Calculated properties

Q: What does r2SCAN, against HSE06's band edges give for the Mg interstitial in triclinic CaSi2O5 (P-1)?
A: The donor ionization energy ΔE_D from the conduction band edge is 2.03 eV and the trap depth of the deepest defect level, relative to the nearest band edge is 2.03 eV.

Q: What does r2SCAN, against HSE06's band edges give for Cr at the In position in cubic InAl3P4 (P-43m)?
A: The donor ionization energy ΔE_D from the conduction band edge is 1.64 eV, the acceptor charge transition level referenced to the VBM is 1.55 eV and the trap depth of the deepest defect level, relative to the nearest band edge is 0.86 eV.

Task: estimate the r2SCAN+rVV10, against HSE06's band edges result for the Mg interstitial in rhombohedral AlSiTe (R-3m).
Answer: donor ionization energy ΔE_D from the conduction band edge 0.18 eV and trap depth of the deepest defect level, relative to the nearest band edge 0.69 eV

Task: estimate the r2SCAN+rVV10, against HSE06's band edges result for the As interstitial in rhombohedral Mg4Se3S (R3m).
Answer: donor ionization energy ΔE_D from the conduction band edge 2.26 eV, acceptor charge transition level referenced to the VBM 2.44 eV and trap depth of the deepest defect level, relative to the nearest band edge 1.43 eV